At the PBEsol+D3 level, ordered K₂Se₀.₅S₀.₅ (space group P4/mmm) (remark: doubtful: it includes the strain energy of another functional's geometry) shows an energy of mixing from K2Se and K2S in the Fm-3m structure of 3.106 meV/atom.

At the PBEsol+D3 level, ordered K₂Se₀.₂₅S₀.₇₅ (space group Pm3̄m) (remark: doubtful: it includes the strain energy of another functional's geometry) shows an energy of mixing from K2Se and K2S in the Fm-3m structure of 2.409 meV/atom.

According to PBEsol+D3, ordered K₂Se₀.₇₅S₀.₂₅ (space group Pm3̄m) (remark: doubtful: it includes the strain energy of another functional's geometry) has an energy of mixing from K2Se and K2S in the Fm-3m structure of 2.258 meV/atom.